Computed values

With r2SCAN, we obtain for intermetallic Ti4NiCu [P4/mmm, No. 123] an enthalpy of formation of -0.20 eV/atom.